Simulation summary

ordered GeS$_{0.5}$Se$_{0.5}$, substitutional Al impurity at the Ge site (next to 2 S and 1 Se) in a sheet, doped with 25% aluminum; HSE03 (remark: doubtful: the moment doesn't fit the electron count, so bands are partly filled on this k-mesh); theoretical electronic gap between occupied and empty levels: 0.000 eV; total spin magnetic moment of the cell: 0.778 μ_B; maximum site-projected spin moment: 0.185 μ_B
orthorhombic W$_2$MoSi$_6$ (No. 21), substitutional Nb impurity at the W site, doped with 25% niobium; DFT-PBE; theoretical electronic gap between occupied and empty levels: 0.000 eV
monoclinic VBrCl (No. 8), neutral Br vacancy, 36-atom simulation cell; DFT-HSE06; theoretical electronic gap between occupied and empty levels: 2.076 eV; total spin magnetic moment of the cell: 1 μ_B; maximum site-projected spin moment: 2.538 μ_B
rhombohedral ordered Sn$_{0.25}$Ge$_{0.125}$Si$_{0.625}$ (No. 160), substitutional B impurity at the Si site (site 5 of 5), substitution level 1/20; DFT-PBE; theoretical electronic gap between occupied and empty levels: 0.000 eV